DFT results

* Al at a Σ = 13 (320)[001] symmetric tilt GB in face-centred cubic Cu, one solute atom per 0.69 nm²: r2SCAN meta-GGA (remark: this method missed its lab check) lowest segregation energy, referenced to a substitutional site in bulk Cu (negative values favour segregation) -0.21 eV